Calculated properties

crystal; space group; system; functional; remark; distance from mercury to the closest atom in its first coordination shell [Å]; first-shell Hg bond distance (max.) [Å]
monoclinic HgZnMgO3; P2/m; under uniaxial strain of -1% in the [001] direction; DFT-r2SCAN; doubtful: two programs disagree under PBEsol; 1.983; 1.984
MgHgO2; R-3m; at 16 GPa; DFT-HSE06; doubtful: two programs disagree under PBEsol; 1.950; 1.950